DFT results

zinc-blende AlP (F-43m) / DFT (LDA) / C44 61.36 GPa / ν<sub>VRH</sub> 0.277 / Vickers hardness predicted by an empirical model 7.096 GPa / polycrystalline longitudinal sound velocity 7.986 km s⁻¹ / transverse sound velocity v<sub>t</sub> of the polycrystalline aggregate 4.437 km s⁻¹ / θ<sub>D</sub> from elastic constants 540.6 K; vs measured: microindentation hardness = 5.5 GPa, Debye temperature = 687 K (300 K)
AlBN<sub>2</sub> (Pm, #6) / PBEsol on HSE06 bands + SOC / direction-averaged μ<sub>e</sub> at 300 K 143.4 cm² V⁻¹ s⁻¹
B2 rhodium aluminide / revPBE / electronic DOS in a window of about ±0.2 eV centered on the Fermi energy 0.296 states/eV per atom / average v<sub>F</sub> 5.437 10⁵ m/s
tetragonal silicon(IV) sulfide / DFT-PBEsol / Hill shear modulus 19.24 GPa / E<sub>Hill</sub> 46.62 GPa / C11 54.34 GPa / C12 -3.30 GPa / C13 26.29 GPa
BaMg<sub>2</sub>Bi<sub>2</sub> (P-3m1, #164) / DFT-PBEsol / incompressibility 35 GPa
antifluorite dirubidium telluride (Fm-3m, #225) / r²SCANh / computed smallest valence-to-conduction band gap at the same k-point 3.081 eV
BeHgS<sub>2</sub> (R3m, #160), +3.6% axial strain in the [0001] direction / DFT-PBEsol / incompressibility 65 GPa
TiNbC (P3m1, #156) / DFT-r2SCAN / minimum optical phonon frequency ω<sub>min</sub> at the Γ point (imaginary modes negative) 170.0 1/cm
ordered Ge<sub>0.5</sub>Si<sub>0.5</sub>O<sub>2</sub> (I-4, #82) / DFT (LDA) / E<sub>f</sub> -2.42 eV atom⁻¹
vanadium metal (Im-3m, #229), +1% axial strain in the [001] direction / DFT-PBEsol / phonon-limited in-plane resistivity ρ<sub>ab</sub> at 300 K 24.01 μΩ-cm / c-axis ρ<sub>e</sub>-ph at 300 K 24.33 μΩ-cm / electron MFP at 300 K 1.604 nm; vs measured: unstrained V (Im-3m): resistivity = 19.9 μΩ cm (295 K, ideal, residual resistivity subtracted); unstrained V (bcc, Im-3m): resistivity = 19 μΩ cm (293 K)
cadmium dichloride (R-3m, #166), biaxially strained by +2.4% in the (0001) plane, cell otherwise fixed / PBE+D3(BJ) / E(ε) − E(0) 5.159 meV/atom / average in-plane stress (tensile positive) 1.680 GPa
Ca4SO3 (Pm-3m) / revPBE+D3(BJ) / incompressibility 87 GPa
anatase titanium(IV) oxide (I4<sub>1</sub>/amd, #141) / DFT-PBEsol / computed smallest valence-to-conduction band gap at the same k-point 2.440 eV; vs measured: smallest direct gap = 3.5 eV (anatase)
2H-stannic sulfide (P-3m1, #164) / r²SCAN+D3(BJ) / atomic volume 22.9 A^3/atom
Ti<sub>3</sub>CN<sub>2</sub> (P-3m1, #164) / PET-MAD-S 1.6 (machine-learned potential) / C44 189.0 GPa / ν<sub>VRH</sub> 0.230 / polycrystalline longitudinal sound velocity 9.546 km s⁻¹ / transverse sound velocity v<sub>t</sub> of the polycrystalline aggregate 5.654 km s⁻¹ / θ<sub>D</sub> from elastic constants 871.5 K
wolfram / DFT-PBEsol / electronic DOS in a window of about ±0.2 eV centered on the Fermi energy 0.450 states/eV per atom / average v<sub>F</sub> 8.213 10⁵ m/s / Hill shear modulus 157.8 GPa / E<sub>Hill</sub> 407.6 GPa / C11 548.6 GPa / C12 215.8 GPa; vs measured: shear modulus = 150 GPa, Young's modulus = 410 GPa (wire), C11 = 501 GPa (bcc), C12 = 200 GPa (single crystal, 298 K)